perovskite-phase SrTiO3 with 1 magnesium and 2 tantalum co-substituted for titanium in every 8 formula units, zero-stress geometry in P1, lowest-energy atomic arrangement found, axes chosen so that apc ≤ bpc ≤ cpc by PBEsol on r2SCAN+rVV10 geometries (remark: not checked against measurements; its symmetry isn't settled) => mean Born effective charge of Ta along a 6.84 e, mean Born effective charge of Ta along b 6.83 e, mean Born effective charge of Ta along c 7.82 e, mean Born effective charge of Ti along a 6.98 e, mean Born effective charge of Ti along b 6.98 e, mean Born effective charge of Ti along c 6.23 e
gas-phase DI channel e⁻ + Cl2O → 2e⁻ + ClO⁺ + Cl by CCSD(T)//ωB97X-D3(BJ) (remark: not checked against measurements) => thermochemical threshold energy at 0 K 12.23 eV
the gas-phase reaction Pb(NEtMe)2 → PbH(NEtMe) + MeN=CHMe by transition-state theory on CCSD(T)//PBE0-D3(BJ) (remark: not checked against measurements) => log10 of the high-pressure rate constant in s⁻¹ (200 °C) 0.5, log10 of the high-pressure rate constant in s⁻¹ (300 °C) 2.8, log10 of the high-pressure rate constant in s⁻¹ (400 °C) 4.5
amorphous SiO2 with 4.1 OH per nm², Mo(CO)6 adsorbed on a full inhibitor layer of pivalic acid (bound by tBuCOOH + OH* → C5H9O2* + H2O; 2.8 per nm²), 1.45 nm² cell, gas at 10 Pa by transition-state theory on HSE06-D3(BJ)//r2SCAN+rVV10 (remark: not checked against measurements; one patch of a glass that a learned potential made; the slab has a lower form; with estimated vibrations) => log10 of the equilibrium fractional coverage by the intact molecule, ignoring reactions (250 °C) -7.8
fragmentation of gaseous RuH(CO)3⁺ to Ru(CO)3⁺ and a neutral H atom by ωB97M-V//ωB97X-D3(BJ) (remark: not checked against measurements) => dissociation energy at 0 K 2.74 eV
the gas-phase dissociative electron attachment e⁻ + GaCl(OEt) → Ga(OEt) + Cl⁻ by ωB97M-V//ωB97X-D3(BJ) (remark: not checked against measurements) => thermochemical threshold energy at 0 K -1.48 eV
clean W(110) surface, (cyclopentadienyl)tris(dimethylamido)hafnium adsorbed on a full inhibitor layer of (dimethylamino)trimethylsilane (bound by SiMe3(NMe2) → SiC5H14N* + ½ H2; 2.0 per nm²), supercell area 1.48 nm², p_gas = 10 Pa by transition-state theory on optB88-vdW//r2SCAN+rVV10 (remark: not checked against measurements; with estimated vibrations) => log10 of the equilibrium fractional coverage by the intact molecule, ignoring reactions (250 °C) -7.4
isolated slab with 6 metal-atom layers built from bulk P21/c Hf0.5Zr0.5O2 in the (-111) orientation, Hf and Zr in alternate planes, bare, doped with 2 La for Hf and 1 O vacancy per 44 Å² cell, dopants in the second cation layer by PBEsol on r2SCAN+rVV10 geometries (remark: the same calculation in r2SCAN+rVV10 missed its lab check; includes a move of the O vacancy to the surface) => segregation energy from the film's middle (negative if favorable) -0.365 eV per La
sublimation Cu2(C10H22N3)2(s) → Cu2(C10H22N3)2(g) (C10H22N3 has SMILES CC(C)N=C([N-]C(C)C)NC(C)C), molecular crystal, sp. gr. C2/c, Z(primitive) = 2 by r2SCAN-D4//rev-vdW-DF2 (remark: the same calculation in rev-vdW-DF2 missed its lab check on differences between like compounds) => static sublimation energy (no vibrations) 132.2 kJ/mol, sublimation enthalpy at 298 K (estimated as the static energy minus 2RT) 127.2 kJ/mol, D4 dispersion part of the static sublimation energy 97.3 kJ/mol
HfO2 on the Ga-terminated (001) face of GaAs, Hf atom (bonded to 6 O at 1.96 to 2.17 Å; 5.3 Å into the amorphous HfO2 from the interface) in a stack by PBEsol ΔSCF on HSE06 geometries (remark: atoms' shifts narrowly missed their lab check; one small model of the interface; the frozen core made Hf's shifts 21% too large in test molecules) => core-level Hf 4f binding-energy shift (relative to the mean line inside the amorphous HfO2) -0.41 eV, initial-state part of the Hf 4f shift (relative to the mean line inside the amorphous HfO2) -0.46 eV, final-state (screening) part of the Hf 4f shift (relative to the mean line inside the amorphous HfO2) 0.05 eV
adatom of hydrogen on the RhAl(110) surface terminated by a mixed aluminum–rhodium layer, H at its most stable site, 1.3 atoms/nm² by rev-vdW-DF2 => largest displacement of a host atom 0.06 Å, strain energy of the host lattice 0.05 eV
the (40-45)[1-210] symmetric tilt grain boundary in hcp Ru by RPBE (remark: not checked against measurements) => work of separation 4.07 J/m²
decomposition of adsorbed CH3C(C)(CH3)NH2 to adsorbed CH3C(CH3)NH2 and adsorbed atomic carbon on the Rh(111) surface by r2SCAN+rVV10//rev-vdW-DF2 (remark: not checked against measurements; the slab's lower magnetic state isn't used) => reaction energy (each species adsorbed separately) 0.17 eV
[Ga(CH3N5)(OH)2(H2O)3]+ in water, octahedral, singlet, ligand bound by 1 ring N, protonated at ring N; ligand, in any protonation state: 5-aminotetrazolate by ωB97M-V/SMD//B3LYP-D4 with no outer waters => Wiberg bond order from Ga to the ligand's ring N 0.42, lowest Wiberg bond order from Ga to hydroxide 0.61, highest Wiberg bond order from Ga to hydroxide 0.66, lowest Wiberg bond order from Ga to water 0.28, highest Wiberg bond order from Ga to water 0.31
HCOOH* fragmentation step giving HCO* + OH* on an Mo(110) slab by rev-vdW-DF2 => C-O distance in the transition state (breaking bond) 1.89 Å, magnitude of the transition state's imaginary frequency (rigid slab) 392 cm-1, net Bader charge on the adsorbate in the transition state -1.13 e, zero-point correction to the forward barrier -0.07 eV
the hcp Ru(0001) / CsCl-type RuAl(110) junction, listed from the bottom up, matched at 15:8 surface cells, strained by up to 2%, close-packed rows parallel by r²SCAN (remark: this method missed its lab check; an idealized interface; it has moments that may be an artifact) => work of adhesion (between the lower Ru and the upper RuAl) 4.70 J/m²
hydrogenated amorphous silicon carbonitride (SiCN:H) with 39% H (modelled as Si36N22C28H54), reaction Si-N + H2 → Si-H + H-N of one molecule with one Si-N bond, at one 1.73 Å bond picked as typical, with the attacked Si bonded to 2 N and 2 C, and the leaving N to 1 H and 2 Si at angles of 121° and 123° to the bond by rev-vdW-DF2 on r2SCAN+rVV10 geometries (remark: the same calculation in r2SCAN+rVV10 missed its lab check on reaction energies; the glass is a bond-switching model) => reaction energy (from the free gas and the empty glass, negative if favourable) 1.12 eV
the gas-phase dissociation SiCl3(StBu) → SiCl3 + StBu by PBE0-D3(BJ)//ωB97X-D3(BJ) (remark: not checked against measurements) => bond dissociation energy at 0 K 3.63 eV
one Cu atom on free-standing graphene with a divacancy whose 4 rim atoms are replaced by N, where it lands by r2SCAN+rVV10 (remark: this method missed its lab check) => distance from the sheet's mid-plane 0.00 Å
aqueous [Sb(C2H3O2)(OH)2(H2O)], seesaw, singlet, ligand bound by 1 carboxyl O; ligand, in any protonation state: acetate by ωB97M-V/SMD//B3LYP-D4 with no outer waters => HOMO energy -9.760 eV, LUMO energy (may be a diffuse state) 0.794 eV, continuum solvation energy -121.3 kJ/mol, dipole moment 8.35 D
HN(CH3)2 adsorbed on NiSi(111) exposing both Ni and Si atoms by rev-vdW-DF2 (remark: this method missed its lab check on binding energies) => harmonic free energy of adsorption at 10 Pa (200 °C) -0.21 eV, harmonic free energy of adsorption at 10 Pa (300 °C) 0.04 eV, harmonic free energy of adsorption at 10 Pa (400 °C) 0.30 eV
dissociation of an isolated GeCl2I2 molecule into GeCl2I and I⁻ upon capture of a free electron by ωB97M-V//ωB97X-D3(BJ) (remark: not checked against measurements) => thermochemical threshold energy at 0 K -0.60 eV
MgO, Sn_Mg, charge state +2 by r²SCAN (remark: such values missed their lab check) => initial-state O 1s binding-energy shift from the perfect crystal (mean over 6 atoms 2.1 Å from the defect's centre) 1.96 eV
Y adatom on free-standing single-layer 1H-MoS2 with a 21.8° tilt boundary of 5- and 7-fold rings containing Mo-Mo bonds, at the saddle point for penetration through the sheet by r2SCAN+rVV10 => deformation energy of the sheet 3.64 eV